First-principles data

When hexagonal SnTi₃ is calculated with hybrid DFT (HSE06), the calculated band gap Eg is 0.0 eV.
We ran hybrid DFT (HSE06) on substitutional tellurium on the chlorine site (site 2 of 3) in Cl₃TlZn (Cc) (1/18 substitution) and found that its a is 8.267 Å, its unit-cell parameter b is 11.54 Å, its c-axis lattice parameter is 7.101 Å, its mean nearest-neighbor distance dNN of the dopant site is 2.576 Å and its relative variation of the volume per atom is 2.634 %.
We ran DFT (PBEsol) on Cr3PtN (Pm-3m) (remark: not the ground state; doubtful) and found that its density of states N(E) averaged over approximately EF ± 0.4 eV is 1.245 states/eV per atom.
We ran DFT (r2SCAN) on a neutral germanium vacancy (site 1 of 2) in ordered Ge₁.₅Si₁.₅N₄ (P3) (28-atom supercell) and found that its mean outward displacement of first-shell atoms from the defect site is 0.110 Å and its maximum displacement of a host atom from its unrelaxed position is 0.238 Å.